With RPBE, we obtain for Si diffusion along the [11̄00] symmetric tilt boundary with a (112̄1) boundary plane in hcp Ru (remark: the same calculation in r2SCAN missed its lab check) an activation energy for migration of the Si–vacancy pair on Ru sites along [11̄00] of 1.27 eV and an activation energy for migration of the Si–vacancy pair on Ru sites along [112̄6̄] of 1.33 eV.